Simulation summary

Q: What does r²SCAN give for an O atom (bonded to 1 In and 2 Ga; 2.98 Å from the defect) at an O vacancy holding one H (charge -1; as H on metal; the missing O was bonded to 2 In, 1 Ga and 1 Zn; nearest metals In at 1.3 Å, In at 2.1 Å, Ga at 2.3 Å, Zn at 2.7 Å and Ga at 3.4 Å) in amorphous InGaZnO4 generated with a cooling rate of 3 K/ps (remark: such values missed their lab check; a learned potential made the glass; metals trap two of the electrons, and in HSE06 such forms are almost never as stable as charge +1)?
A: The quadrupole coupling C_Q of ¹⁷O is 3.81 MHz and the field-gradient asymmetry η is 0.45.